formula & space group & system & theory & computed electronic band gap [eV] & measured \\
\hline
As4Te5 & P21/m & at 2 GPa & mBJ & 0.73 & - \\
GaAl$_4$Zn$_3$ & R$\bar{3}$m, No. 166 & under +2.4% shear between [1$\bar{1}$00] and [11$\bar{2}$0] & HSE & 0.00 & - \\
CuPt$_5$ & P4/mmm, No. 123 & - & HSEsol & 0.00 & - \\
CoTaSe$_5$ & Cmcm, No. 63 & in the TaCoTe$_5$ lattice & HSE03 & 0.00 & - \\
NbZr$_5$C$_5$ & C2/m, No. 12 & +0.75% uniaxial deformation along [001] & HSEsol & 0.00 & - \\
Zr$_2$Si & I4/mcm, No. 140 & +1.2% uniaxial deformation along [110] & GGA-PBEsol & 0.00 & unstrained Zr2Si (tetragonal, I4/mcm): band gap 0 eV (metallic, no gap) \\
Pb$_5$Zn$_2$S$_5$Se$_2$ & Cm, No. 8 & - & HSE & 1.39 & - \\
BiCuRb$_2$Cs$_3$Sb & R3m, No. 160 & pressurized to 2 GPa & BEEF-vdW & 1.01 & - \\